HSE06 gives TiTa2Nb6 (space group C2/m, No. 12) a density of states within about 0.4 eV of the Fermi level of 1.123 states/eV per atom.

optB88-vdW gives TiNbMoCo (space group F-43m, No. 216) a density of states within about 0.4 eV of the Fermi level of 0.721 states/eV per atom.

r2SCAN predicts that the (110) facet of Zr3Fe2Cu (space group P4/mmm, No. 123) (8.8 Å film) has a density of states within about 0.2 eV of the Fermi level of 0.763 states/eV per atom.

PET-OMAD-S (machine-learned potential) predicts that the (11-20) facet of InAl2 (space group P-3m1, No. 164) (6.0 Å film) has a surface energy of 0.63 J/m2.

r2SCAN predicts that a (110) film of IrNiCuAl (about 8 Å thick, with Ga for the outermost Al) has a density of states within about 0.2 eV of the Fermi level of 0.670 states/eV per atom.

r2SCAN predicts that N substituting for O (site 1 of 3) in Y3O4Cl (space group Cmcm) (1 in 16) has a net spin moment of the cell of 1 μB and a largest spin moment on one atom of 0.732 μB.

HSEsol gives the (010) surface of GaAl4P4As (space group Cm) (7.8 Å film) (remark: doubtful: it includes the strain energy of another functional's geometry) a surface energy of 0.98 J/m2.

PBEsol gives a neutral C interstitial in Hf3Co4Ge4 (space group Immm) (33-atom cell) a density of states within about 0.4 eV of the Fermi level of 0.625 states/eV per atom.

LDA gives a sheet of Ni5SiSe2 (space group I4/mmm) (3 layers) a density of states within about 0.2 eV of the Fermi level of 0.537 states/eV per atom.

SG4 predicts that InAl2PAs2 (space group P3m1) has a theoretical widest gap near the Fermi level of 0.822 eV and a theoretical gap between filled and empty levels of 0.822 eV.

r2SCAN predicts that substitutional Ag on the Si site (12-fold site) in C49 titanium disilicide (space group Cmcm, No. 63) (1 in 20) has a substitution energy of 1.27 eV.

HLE16 gives a neutral Sb vacancy defect in K4Ag2SbBi (space group Amm2, No. 38) (32-atom cell) a largest spin moment on one atom of 0.045 μB.

r2SCAN gives a neutral O interstitial in In7GaAs6Sb2 (space group Pm) (32-atom cell) a largest shift of a host atom of 0.581 Å.

r2SCAN+SOC gives Ti substituting for Hf in HfRuGa5 (space group P4/mmm) (1 in 4) a density of states within about 0.4 eV of the Fermi level of 0.355 states/eV per atom.

r2SCAN gives a neutral Ag vacancy (site 1 of 2) in Ag2CdSnS4 (space group Pm) (32-atom cell) a theoretical gap between filled and empty levels of 0.000 eV.

PBEsol gives the (110) facet of MnNi2Al3 (space group P4/mmm, No. 123) (4.0 Å film) a work function of 4.69 eV.